At the PBEsol on HSE06 geometries level, V(B) in zinc blende BN (charge -2, spin 1/2, about C3v symmetry, nucleus: N with 4 B at 1.56 to 1.59 Å, 2.44 Å from the atom with the most spin, mean of 3 alike) (remark: not a gapped ground state in this method) shows an a_iso(¹⁴N) of 5.64 MHz, a nitrogen-14 anisotropic hyperfine parameter (A∥ − a)/2 of 1.90 MHz, a ¹⁴N nuclear quadrupole coupling constant of -0.10 MHz and a spin density integrated over the atom's Voronoi cell of 0.031 electrons.